Computed values

Formula & System & Theory & Remark & Bond dissociation energy at 0 K [eV] \\
\hline
reaction C$_{2}$H$_{5}$(g) → CH$_{3}$CH(g) + H(g) & parent molecule: ethyl radical & CCSD(T)//ωB97X-D3(BJ) & not checked against measurements; a ground state's spin is unsure & 4.57 \\
gas-phase Mo(CO)2(NO) fragmentation yielding Mo(CO)(NO) and CO & - & ωB97M-V//ωB97X-D3(BJ) & not checked against measurements; a ground state's spin is unsure & 1.49 \\
gas-phase dissociation SiF3(NHMe) → SiF2(NHMe) + F & - & r²SCAN-D4//ωB97X-D3(BJ) & not checked against measurements & 6.82 \\
removal of CO from gaseous Pt(CO)$_{4}$ to leave Pt(CO)$_{3}$ & - & PBE0-D3(BJ)//ωB97X-D3(BJ) & not checked against measurements & 0.74 \\
gas-phase diatomic BaH dissociating to Ba + H & - & PBE0-D3(BJ)//ωB97X-D3(BJ) & not checked against measurements & 2.13 \\
removal of SH from gaseous ScCl$_{2}$(SH) to leave ScCl$_{2}$ & - & r²SCAN-D4//ωB97X-D3(BJ) & not checked against measurements & 4.02 \\
vapor-phase Cu(N$_{2}$) splitting into one copper atom and N$_{2}$ & - & CCSD(T)//ωB97X-D3(BJ) & not checked against measurements & 0.01 \\
gas-phase dissociation SiH3(SiMe3) → SiH3 + SiMe3 & - & B2GP-PLYP-D3(BJ)//ωB97X-D3(BJ) & not checked against measurements & 3.31 \\
gas-phase dissociation HfI(NMe2)2 → Hf(NMe2)2 + I & - & PBE0-D3(BJ)//ωB97X-D3(BJ) & not checked against measurements & 3.88 \\
gas-phase dissociation Ge(CH2tBu)Cl3 → Ge(CH2tBu)Cl2 + Cl & - & B2GP-PLYP-D3(BJ)//ωB97X-D3(BJ) & not checked against measurements & 3.95 \\
reaction HfCl$_{3}$(NiPr$_{2}$)(g) → HfCl$_{2}$(NiPr$_{2}$)(g) + Cl(g) & - & PBE0-D3(BJ)//ωB97X-D3(BJ) & not checked against measurements & 5.33 \\
the gas-phase dissociation Al(CH2tBu)Cl2 → AlCl2 + CH2tBu & - & PBE0-D3(BJ)//ωB97X-D3(BJ) & not checked against measurements & 3.29 \\